DFT results

DD-RSH-CAM run on NaLa(CO3)2 (space group Pmc21) finished: computed DD-RSH-CAM band gap = 9.25 eV
DD-RSH-CAM run on Pb₂O₃ (lead sesquioxide) (space group P2₁/c) finished: computed DD-RSH-CAM band gap = 2.52 eV
DD-RSH-CAM run on rubicline (AlRbSi₃O₈) finished: computed DD-RSH-CAM band gap = 9.89 eV